Computed values

an O vacancy near the interface of SiO2 on Si(001), 3.1 Å into the amorphous SiO2 from interface 2, at a site bonded to 2 Si by HSE06 (remark: one site in one model; one charge is only metastable; its rebonding leaves an atom further out short of a bond; the defect moves or rebonds away from this site; this method missed its lab check) -> 0/-1 trap level above the silicon valence band edge 2.83 eV, CTL (0/-1) depth below the Si CBM -1.70 eV, Fermi level above the amorphous SiO2 VBM at which charge states 0 and -1 have equal formation energy 6.64 eV, energy from the 0/-1 transition level up to the amorphous SiO2 CBM 0.84 eV, 0/-2 trap level above the silicon valence band edge 2.56 eV, CTL (0/-2) depth below the Si CBM -1.44 eV
O vacancy near the interface of HfO2/SiO2 on Si(001) (model 2), 3.7 Å into the amorphous HfO2 from interface 3, the second interface of SiO2 with HfO2, at a site bonded to 3 Hf by r2SCAN (remark: one site in one model; one charge is only metastable; a lower structure may be missing; the same calculation in HSE06 missed its lab check) -> +2/+1 trap level above the silicon valence band edge 0.88 eV, +2/0 trap level above the silicon valence band edge 0.87 eV
B replacing Si near the interface of Si4O5N2 on Si(001), 1.1 Å into the Si from interface 1 by r2SCAN (remark: one site in one model; a metastable level in HSE06; the same calculation in HSE06 missed its lab check) -> +1/0 trap level above the silicon valence band edge 0.51 eV, 0/-1 trap level above the silicon valence band edge 0.23 eV